Simulation summary

## wolframite-type MnWO4, +4.5% biaxial strain in the (100) plane, other dimensions held
SevenNet-0 (machine-learned potential) results
E_strained − E_unstrained: 38.38 meV per atom
mean in-plane stress (negative in compression): 9.916 GPa

## ordered Al0.5Ga0.5As in No. 8, Cm order with 56% unlike pairs
PBEsol results
E_rel (reference: Cm ordering, 44% unlike pairs): 0.525 meV per atom

## B2 MgAu in Pm-3m, +3% biaxial strain in the (111) plane, other dimensions held
WC results
DOS within ~0.2 eV of E_F: 0.298 states/eV per atom
mean carrier speed at the Fermi energy: 13.14 10⁵ m/s

## TiVCl6 in No. 162, -0.8% uniaxial strain along [0001]
PBE+D3(BJ) results
volume per atom: 23.3 A^3/atom

## Sb2Te3 in R-3m, -1.5% biaxial strain in the (0001) plane, other dimensions held
PBE+D3(BJ) results
average distance from each atom to its closest neighbor: 3.014 Å
shortest Sb–X distance (X in the first shell): 2.986 Å
d_max from Sb to its first coordination shell: 3.125 Å

## TaMoS4 in No. 187
rev-vdW-DF2 results
heat of formation: -1.10 eV per atom

## perovskite CsCdF3, +2% biaxial strain in the (001) plane, other dimensions held
SevenNet-0 (machine-learned potential) results
frequency of the lowest Γ-point optical mode (negative values denote imaginary frequencies): 63.17 cm-1

## Hf2Ti3NbN6 in No. 12, -2% biaxial strain in the (001) plane
r2SCAN results
a: 15.74 Å
cell length b: 3.038 Å
c: 5.412 Å
volumetric mass density: 9.215 g cm⁻³
average distance from each atom to its closest neighbor: 2.140 Å
shortest Hf–X distance (X in the first shell): 2.140 Å

## LuScAl2O6 in I-42m
SevenNet-l3i5+D3(BJ) (machine-learned potential) results
remark: without LO-TO splitting
maximum zone-center phonon frequency (no LO-TO splitting): 825 cm-1

## CdSn2O3 in No. 12, +1.2% uniaxial strain along [010]
PBEsol results
conduction-band effective mass: 0.45 m0

## AuAlAsI in No. 160
SevenNet-0 (machine-learned potential) results
volume per atom: 28.1 A^3/atom

## Co3Ni2Si10 in No. 71, -1% biaxial strain in the (100) plane
PBE results
remark: doubtful: the k-mesh, or the interpolation on it, may be too coarse
DOS within ~0.4 eV of E_F: 0.214 states/eV per atom

## Ir3CuAl12 in No. 25
PBE results
calculated bandgap: 0.00 eV

## LiF2H in No. 166, -1% biaxial strain in the (0001) plane
PBE results
a: 3.001 Å
c: 13.29 Å
volumetric mass density: 2.208 g cm⁻³
average distance from each atom to its closest neighbor: 1.369 Å
shortest Li–X distance (X in the first shell): 2.035 Å
d_max from Li to its first coordination shell: 2.035 Å
experiment: unstrained LiF2H (CsCl2I type, R-3m): a = 3.003, c = 13.186 Å; unstrained LiF2H (R-3m): density 2.22 g/cm³

## Mn2PdCu3O6 in No. 5
PBE+U results
calculated band gap on the k-point mesh, which may exceed the true gap (0 if below 0.1 eV): 0.00 eV

## ordered PbS0.4Se0.6 in No. 71, at 0.5 GPa
rev-vdW-DF2 results
calculated bandgap: 0.20 eV